Calculated properties

SnSiGe$_5$C [Cm, No. 8] was studied in HISS, where its average volume per atom equals 20 Å^3/atom.
Within LDA, BaSrMg$_2$SeS$_3$ [Pmm2, No. 25] is found to have an average volume per atom of 24 Å^3/atom.
K$_3$LuNb$_2$O$_8$ [P-3m1, No. 164] was studied in SCAN+rVV10, where its average volume per atom equals 17 Å^3/atom.
AlScInN3 [P2/m] was studied in HSE06, where its average volume per atom equals 11 Å^3/atom.